DFT-LDA predicts that zinc blende GaN co-doped with 16.7% Be and 16.7% Ge on the cation sites (zero external stress, random alloy modelled by one Ga<sub>32</sub>Be<sub>8</sub>Ge<sub>8</sub>N<sub>48</sub> SQS) (remark: the same calculation in HSE06 missed its lab check) has a calculated bandgap energy (counting any defect levels) of 2.17 eV.
HSE06 on r2SCAN+rVV10 geometries predicts that ZrO<sub>2</sub>:(Sc,V) in the polar Pca2₁ phase, on 3.12% and 3.12% of cation sites respectively (zero external stress, random alloy modelled by one Zr<sub>30</sub>ScVO<sub>64</sub> SQS) (remark: not checked against measurements) has a calculated bandgap energy (counting any defect levels) of 3.19 eV.
HSE06 on r2SCAN+rVV10 geometries predicts that wurtzite AlN with B on 4.17% of the cation sites and La on 4.17% of the cation sites (stress-free, one quasi-random Al44B2La2N48 cell, uniform polarization reversal through the layered hexagonal structure) has a calculated bandgap energy (at the transition state) of 3.70 eV.
HSE06 on r2SCAN+rVV10 geometries gives the AbbA CaB-stacked SnSSe/GaSe heterobilayer with SnSSe on top, ordered S-Sn-Se from the bottom (stacking order: bottom → top, anions: uppercase, in-plane lattices: strained to match) (remark: not checked against measurements) a calculated bandgap energy of 1.04 eV.
HSE06 on r2SCAN+rVV10 geometries predicts that Pca2₁ Hf<sub>0.5</sub>Zr<sub>0.5</sub>O<sub>2</sub> with 12.5% Gd on cation sites and 6.25% F on anion sites (zero stress, single Hf<sub>14</sub>Zr<sub>14</sub>Gd<sub>4</sub>O<sub>60</sub>F<sub>4</sub> SQS cell, homogeneous polarization switching with polar and spacer layers interchanged) (remark: 4f levels left out) has a calculated bandgap energy (at the transition state) of 5.71 eV.
HSE06 on r2SCAN+rVV10 geometries predicts that the tetragonal polymorph of Hf<sub>0.5</sub>Zr<sub>0.5</sub>O<sub>2</sub> (P42/nmc) with titanium replacing 12.5% of the host cations (epitaxially strained to the (001) plane of the polar phase at -2% biaxial strain, in its own lowest-energy orientation, single Hf<sub>14</sub>Zr<sub>14</sub>Ti<sub>4</sub>O<sub>64</sub> SQS) (remark: not checked against measurements; the tetragonal cell is distorted, and is tetragonal only on average) has a calculated bandgap energy (counting any defect levels) of 4.98 eV.
DD-PBE0 on r2SCAN+rVV10 geometries predicts that BaZrO<sub>3</sub> (perovskite, 8 f.u. cell, 4 Hf in place of Zr) (single quasirandom supercell with P42/mmc symmetry at zero stress) (remark: not checked against measurements) has a calculated bandgap energy of 5.27 eV.
DFT (r2SCAN) predicts that the antipolar o-phase (Pbca) of ZrO<sub>2</sub> in which N replaces 3.12% of the host anions and charge-balancing vacancies take up 1.56% of the O sublattice (constrained to polar-phase (111) (ε<sub>biaxial</sub> = -2%), own most stable orientation, Zr<sub>32</sub>O<sub>61</sub>N<sub>2</sub> per cell) (remark: not checked against measurements) has a calculated bandgap energy (counting any defect levels) of 3.58 eV.
DFT (PBEsol) predicts that perovskite BaTiO<sub>3</sub>:Mg,La (1 Mg_Ti + 2 La_Ba per 8 f.u.) (minimum-energy configuration among those examined, no residual stress, sp. gr. Cm) (remark: not checked against measurements) has a calculated bandgap energy of 2.24 eV.
HSE06 on r2SCAN+rVV10 geometries predicts that monoclinic P21/c ZrO<sub>2</sub> with 6.25% cation-site Eu doping and 1.56% of O sites vacant for charge compensation (zero external stress, random alloy modelled by one Zr<sub>30</sub>Eu<sub>2</sub>O<sub>63</sub> SQS) (remark: not checked against measurements; 4f levels left out) has a calculated bandgap energy (counting any defect levels) of 5.21 eV.
DFT (r2SCAN) predicts that the tetragonal (P42/nmc) phase of ZrO<sub>2</sub> with cation-site Al on 6.25% of cation sites and anion-site H on 3.12% of anion sites (zero external stress, random alloy modelled by one Zr<sub>30</sub>Al<sub>2</sub>O<sub>62</sub>H<sub>2</sub> SQS) (remark: not checked against measurements) has a calculated bandgap energy (counting any defect levels) of 4.55 eV.
HSE06 on r2SCAN+rVV10 geometries gives polar o-HfO<sub>2</sub> with 6.25% of the cations replaced by La and 1.56% of the O sites left vacant as compensation ((001) film with ε<sub>xx</sub> = ε<sub>yy</sub> = 0% in the film plane, one Hf<sub>30</sub>La<sub>2</sub>O<sub>63</sub> SQS supercell, all polar units switched together via the tetragonal phase) (remark: the tetragonal structure is distorted) a calculated bandgap energy (at the transition state) of 5.19 eV.